DFT results

InPdU [P-62m]; SevenNet-0 (machine-learned potential); formation enthalpy -0.26 eV per atom
SrCaNI [P-6m2], P3m1 order with 100% unlike pairs; r2SCAN meta-GGA; volume 24.9 Å³/atom
F6PdSn [R-3m]; GGA-PBEsol (remark: doubtful: the cell is unstable against strain in DFT); stiffness matrix element C11 44.95 GPa; stiffness matrix element C12 80.66 GPa; stiffness matrix element C13 54.15 GPa; stiffness matrix element C33 150.3 GPa; stiffness matrix element C44 22.84 GPa
C6H8I4Hg2N2 [P-1]; r2SCAN+D4; formation enthalpy -0.23 eV per atom
BaGe3Ni [I4mm], cell parameters taken from BaPtGe3; r2SCAN meta-GGA; mean nearest-neighbour (NN) spacing 2.685 Å; ⟨d⟩ from the Ni site to its 5 NNs 2.504 Å
ZrNbSnS6 [Cm]; r2SCAN+D3(BJ); calculated band gap Eg 0.00 eV
Cd3HgTe8Zn4 [R3m], shear strain of +3.6% between the [0001] and [1-100] directions; MACE-MPA-0 (machine-learned potential); total energy per atom referenced to zero strain 1.779 meV/atom; σ_shear 0.480 GPa
NiRh2Ru7 [P3m1], biaxially strained by -3% in the (0001) plane; HISS; calculated band gap Eg 0.00 eV
Mg3Rh4Ti [P4/mmm], ε_[001] = +2.4%, uniaxial; r2SCAN meta-GGA; volume 14.7 Å³/atom
F2H2OV2 [C2/c], shear strain of +3.6% between the [010] and [001] directions; GGA-PBEsol; total magnetic moment per atom 0.57 Bohr magnetons per atom
Ti4RuFe3 [I4/mmm], at 2 GPa; r2SCAN meta-GGA; a 4.196 Å; lattice parameter c 23.75 Å; crystallographic density Dx 7.306 g cm⁻³; mean nearest-neighbour (NN) spacing 2.561 Å; shortest Ru–neighbor distance in the first coordination shell 2.584 Å; distance from Ru to its farthest first-shell neighbor 2.585 Å
ordered ZnS0.5Te0.5 [I-42d]; HSE06 hybrid DFT; average electron effective mass 0.15 m0
Pb5S5SeSn [Pm], ε_[100] = -2%, uniaxial; MS-PBEl; total energy per atom referenced to zero strain 1.511 meV/atom; applied uniaxial stress (σ > 0 for tension) -0.882 GPa
Cl2GeSeSr4 [P2/m]; PET-OMAD-S (machine-learned potential); Hill shear modulus 17.07 GPa; Hill-averaged Young's modulus 42.11 GPa; polycrystalline Poisson's ratio ν (Hill average) 0.234; polycrystalline P-wave velocity 3.546 km/s; shear sound speed (polycrystalline) 2.091 km/s; θD from the mean sound velocity 220.9 K
Al2CCr4Si [P-6m2]; GGA-PBEsol; D(E) averaged from about 0.4 eV below to about 0.4 eV above EF 0.907 states/eV per atom; spin polarization P close to the Fermi level 5.01 %; largest single-site spin moment (m_max) 0.771 μB
Co3Cu6TiZr2 [Fmmm], biaxially strained by +1.6% in the (001) plane; r2SCAN meta-GGA; volume 13.2 Å³/atom
In2Ga2PAs3 [F-43m]; HSE03 (remark: doubtful: it includes the strain energy of another functional's geometry); total-energy difference E − E(ordered Cmm2) 13.25 meV/atom
Mn3MoO6 [R-3]; HSEsol; largest single-site spin moment (m_max) 4.511 μB; optical transition energy (median) 2.265 eV
Cl6Cu2Mo [R-3]; SOGGA (remark: doubtful: it includes the strain energy of another functional's geometry); formation enthalpy -0.66 eV per atom
monoclinic benzene (C6H6); r2SCAN+D3(BJ); calculated band gap Eg 4.54 eV
In2Li2SrP2 [R-3m]; r2SCAN meta-GGA; D(E) averaged from about 0.2 eV below to about 0.2 eV above EF 0.146 states/eV per atom
HfMo2Si4Ti [Pmm2], at 3 GPa; r2SCAN meta-GGA; a 3.161 Å; b-axis length 7.882 Å; lattice parameter c 4.845 Å; crystallographic density Dx 7.301 g cm⁻³; mean nearest-neighbour (NN) spacing 2.575 Å; shortest Hf–neighbor distance in the first coordination shell 2.679 Å
Co7Ge [Fm-3m]; BEEF-vdW; D(E) averaged from about 0.2 eV below to about 0.2 eV above EF 1.340 states/eV per atom; spin polarization P close to the Fermi level -72.11 %; largest single-site spin moment (m_max) 1.682 μB
AgAlTe4Zr [I-4]; GGA-PBEsol; formation enthalpy -0.34 eV per atom